First-principles data

When orthorhombic SnInSc [Cmcm, #63] is calculated with r²SCAN, the mean Bader charge on scandium atoms is 1.41 e, the mean Bader charge on indium atoms is -0.31 e and the mean Bader charge on tin atoms is -1.10 e.
We ran r²SCAN on orthorhombic Ga<sub>2</sub>MgBa<sub>6</sub> [Immm, #71] and found that its mean Bader charge on barium atoms is 0.79 e, its mean Bader charge on magnesium atoms is -1.48 e and its mean Bader charge on gallium atoms is -1.62 e.